Calculated properties

According to hybrid DFT (HSE06), an O-vacancy defect with NH added, near the a-HfO2/a-InGaZn4O7 heterointerface (0.2 Å into the amorphous HfO2 from interface 1) (remark: one site in one model; the passivant doesn't stay bonded at the defect; the defect moves or rebonds away from this site; this method missed its lab check) has an A_iso(14N) of the atom with the highest spin population, q = +4 of 22.5 MHz.